DFT results

Compound; Symmetry; Method; Result
Sc2Rh4Ga3; C2/m; r2SCAN meta-GGA; "unscreened intraband plasma energy 3.39 eV; smallest eigenvalue of the unscreened plasma frequency tensor 3.26 eV; lowest plasmon energy 14.56 eV; LSPR quality factor −ε′/ε″ (λ = 633 nm) 0.01; solar absorptance αs (opaque) 46 %; luminous transmittance T_lum for a 10 nm thin film 27 %"
Sc2HfTe4; C2/m; r2SCAN+rVV10; "unscreened intraband plasma energy 1.52 eV; smallest eigenvalue of the unscreened plasma frequency tensor 1.44 eV; lowest plasmon energy 16.96 eV; solar absorptance αs (opaque) 63 %; luminous transmittance T_lum for a 10 nm thin film 47 %; spectral extent of optical hyperbolicity 0.00 eV"
Mg2Pd9Bi; P4/mmm; r2SCAN meta-GGA; "unscreened intraband plasma energy 3.93 eV; smallest eigenvalue of the unscreened plasma frequency tensor 3.82 eV; LSPR quality factor −ε′/ε″ (λ = 633 nm) 0.28; solar absorptance αs (opaque) 35 %; luminous transmittance T_lum for a 10 nm thin film 19 %; spectral extent of optical hyperbolicity 0.00 eV"
Rh2Zn3; P4/m; r2SCAN meta-GGA; "unscreened intraband plasma energy 4.46 eV; lowest plasmon energy 14.49 eV; LSPR quality factor −ε′/ε″ (λ = 633 nm) 0.20; solar absorptance αs (opaque) 42 %; luminous transmittance T_lum for a 10 nm thin film 27 %; spectral extent of optical hyperbolicity 0.00 eV"